Computed values

Calculations on vacancy-compensated Nd-doped Pca2₁ Hf0.5Zr0.5O2, Nd on 12.5% of cation sites and vacancies on 3.12% of O sites (cell relaxed to zero stress, single Hf14Zr14Nd4O62 SQS, all units switched together via the tetragonal structure) with HSE06 on r²SCAN+rVV10 geometries (remark: not checked against measurements; the tetragonal structure is distorted; the reversed state isn't stable) yield a barrier to reach the tetragonal phase of 23.2 meV per formula unit.
With HSE06 on r²SCAN+rVV10 geometries, we obtain for vacancy-compensated Gd-doped Pca2₁ ZrO2, Gd on 12.5% of cation sites and vacancies on 3.12% of O sites (cell relaxed to zero stress, single Zr28Gd4O62 SQS, all units switched together via the tetragonal structure) (remark: not checked against measurements; a more distorted form of the stress-free polar phase is lower; the tetragonal structure is distorted; the reversed state isn't stable) a barrier to reach the tetragonal phase of 8.0 meV per formula unit.